Calculated properties

According to LC-ωPBE-D3(BJ)/SMD//B3LYP-D4, the scission by aqueous HF2⁻ of the Nb–N bond in a NbO(OH)2-NHNbO(OH)2 cluster modeling the oxidized surface of niobium nitride (microsolvated by 3 extra waters, 1 mol/L etchant, metal binds the entering ligand first) (remark: this method missed its lab check; includes the metal's uptake of water; the metal may hold too few waters; forms with a further bridge, which can be much lower, were left out) has a ΔG of the reactant complex vs. separated reactants (25 °C) of -52.1 kJ/mol, a Gibbs free energy change at 25 °C from the separated reactants to transition state 1 (Nb-F bond-forming step) of -14.4 kJ/mol, a Gibbs free energy of the first intermediate (bond intact, new non-water ligand on the metal) relative to the separated reactants at 25 °C of -101.7 kJ/mol, a Gibbs free energy of TS2 (Nb–F bond formation) relative to the separated reactants at 25 °C of -89.0 kJ/mol, a free energy of intermediate 2, with the bond unbroken and a new non-aqua ligand on the metal centre, relative to the isolated reactants at 25 °C of -108.0 kJ/mol and a relative free energy of the product complex (PC) at 25 °C, with the sum of the isolated reactants set to zero of -130.6 kJ/mol.
According to scalar-relativistic r²SCAN, an isolated pair of neutral Au and Bi atoms (lowest electronic state found, head-on collision, by centre-of-mass energy) (remark: not checked against measurements; lacks spin-orbit coupling, which matters here) has a minimum internuclear distance at a collision energy of 1 eV of 2.053 Å, a minimum internuclear distance at a collision energy of 3 eV of 1.968 Å, a minimum internuclear distance at a collision energy of 10 eV of 1.802 Å, a minimum internuclear distance at a collision energy of 30 eV of 1.591 Å and a minimum internuclear distance at a collision energy of 100 eV of 1.326 Å.